crystal, symmetry, theory, result
CaMg2BiP, P3m1, r²SCAN shifted to the HSE06 gap + SOC, real part of the refractive index at 589 nm with the electric field perpendicular to c 3.69; refractive index nc at 589 nm 3.84
Ag2MgF4, I4/mmm, r²SCAN shifted to the HSE06 gap, real part of the refractive index at 589 nm with the electric field perpendicular to c 1.66; refractive index nc at 589 nm 1.63
Na2Ni(SeO4)2·2H2O, P-1, r²SCAN+U shifted to the HSE06 gap, "n (λ = 589 nm, E at 25° to a) 1.69; n at 589 nm along the indicatrix axis 37° from the crystallographic c axis 1.70; refractive index at 589 nm in a direction 45° from the b axis 1.71"
Na5CrCl8, Cmmm, r²SCAN+U+rVV10 shifted to the HSE06 gap, index of refraction along a at a wavelength of 589 nm 1.67; refractive index along the b axis at 589 nm 1.67; refractive index nc at 589 nm 1.68